First-principles data

| crystal | space group | case | lab value | functional | result |
|---|---|---|---|---|---|
| Cs2TlAsI6 | Fm-3m | - | - | r²SCAN+rVV10 | ρ_calc 4.88 g cm⁻³; energy above the lowest-energy combination of other phases 41 meV/atom; atomization energy per atom 2.51 eV atom⁻¹ |
| Rb2Pd5O10 | C2/m | without spin polarization | - | r²SCAN | ρ_calc 4.94 g cm⁻³; atomization energy per atom 3.69 eV atom⁻¹ |
| LaPdHg | P-62m | - | - | r²SCAN | ρ_calc 10.38 g cm⁻³; energy above the lowest-energy combination of other phases -20 meV/atom; atomization energy per atom 3.62 eV atom⁻¹; density of states at the Fermi level 0.70 per eV per atom |
| RbBaPdS7 | Cm | - | - | r²SCAN+rVV10 | ρ_calc 3.60 g cm⁻³; energy above the lowest-energy combination of other phases 44 meV/atom; atomization energy per atom 3.75 eV atom⁻¹ |
| ZrTa2Os2Ir | Cmmm | - | - | r²SCAN | ρ_calc 17.19 g cm⁻³; energy above the lowest-energy combination of other phases 164 meV/atom; atomization energy per atom 7.93 eV atom⁻¹; density of states at the Fermi level 0.84 per eV per atom |
| AgSnSe2 | R-3m | - | AgSnSe2 (cubic, Fm-3m): density = 6.98 g/cm³ (X-ray density) | r²SCAN+rVV10 | ρ_calc 7.04 g cm⁻³; energy above the lowest-energy combination of other phases -14 meV/atom; atomization energy per atom 3.37 eV atom⁻¹; density of states at the Fermi level 0.23 per eV per atom |
| ScNbN2 | R-3m | - | - | r²SCAN | ρ_calc 6.32 g cm⁻³; atomization energy per atom 6.74 eV atom⁻¹; density of states at the Fermi level 0.361 per eV per atom |
| Sr2Zn2SnN4 | R-3m | - | - | r²SCAN | ρ_calc 6.40 g cm⁻³; atomization energy per atom 3.63 eV atom⁻¹ |
| SiO2 | I4/mcm | - | SiO2 (phase not stated): density = 2.65 g/cm³ (crystalline), cohesive energy = 6.41 eV per atom | GGA-PBE | ρ_calc 2.24 g cm⁻³; energy above the lowest-energy combination of other phases 401 meV/atom; atomization energy per atom 5.99 eV atom⁻¹ |
| BaZn2(PO4)2 | P321 | - | - | LDA | ρ_calc 4.03 g cm⁻³ |
| BaPbSiO3(SeO3) | Cm | - | - | r²SCAN | ρ_calc 5.66 g cm⁻³; energy above the lowest-energy combination of other phases 59 meV/atom; atomization energy per atom 5.07 eV atom⁻¹ |
| scheelite-type NaTcO4 | - | - | - | r²SCAN | ρ_calc 3.74 g cm⁻³; energy above the lowest-energy combination of other phases -143 meV/atom; atomization energy per atom 4.89 eV atom⁻¹ |
| ThMn6Sn6 | P6/mmm | - | - | r²SCAN+rVV10 | ρ_calc 8.22 g cm⁻³; energy above the lowest-energy combination of other phases 10 meV/atom; atomization energy per atom 3.89 eV atom⁻¹; density of states at the Fermi level 0.67 per eV per atom |
| BeB2C2 | Pmmn | - | - | r²SCAN | ρ_calc 2.33 g cm⁻³; atomization energy per atom 6.43 eV atom⁻¹ |
| Sr2NiRhO6 | C2/m | - | - | r²SCAN+U | ρ_calc 5.61 g cm⁻³; energy above the lowest-energy combination of other phases 54 meV/atom |
| CoP2 | P21/c | - | density = 5.08 g/cm³ (monoclinic, 300 K) | r²SCAN | ρ_calc 5.17 g cm⁻³; energy above the lowest-energy combination of other phases -10 meV/atom; atomization energy per atom 4.35 eV atom⁻¹ |
| Y2MgF8 | C2/m | - | - | r²SCAN | ρ_calc 4.14 g cm⁻³; energy above the lowest-energy combination of other phases 41 meV/atom; atomization energy per atom 5.81 eV atom⁻¹ |
| Tl3MoCl5 | Cmme | - | - | r²SCAN+U+rVV10 | ρ_calc 5.83 g cm⁻³ |
| FeOBr | Pmmn | - | - | r²SCAN+rVV10 | ρ_calc 4.73 g cm⁻³; energy above the lowest-energy combination of other phases 18 meV/atom; atomization energy per atom 4.33 eV atom⁻¹ |
| cubic perovskite BaUO3 | - | - | density = 8.25 g/cm³ (cubic perovskite) | r²SCAN | ρ_calc 7.95 g cm⁻³; atomization energy per atom 6.57 eV atom⁻¹; density of states at the Fermi level 0.055 per eV per atom |
| Tl3CrWCl9 | R3m | - | - | r²SCAN | ρ_calc 5.26 g cm⁻³; atomization energy per atom 3.33 eV atom⁻¹ |
| CeCr2B6 | Immm | - | - | r²SCAN | ρ_calc 6.19 g cm⁻³; energy above the lowest-energy combination of other phases -26 meV/atom; atomization energy per atom 5.93 eV atom⁻¹; density of states at the Fermi level 0.32 per eV per atom |
| LiEu4InN2 | P-6m2 | - | - | r²SCAN | ρ_calc 6.36 g cm⁻³; energy above the lowest-energy combination of other phases 84 meV/atom; atomization energy per atom 3.52 eV atom⁻¹; density of states at the Fermi level 1.23 per eV per atom |
| NaTiO(AsO4) | P21/c | - | - | r²SCAN | ρ_calc 3.89 g cm⁻³; energy above the lowest-energy combination of other phases -32 meV/atom; atomization energy per atom 5.17 eV atom⁻¹ |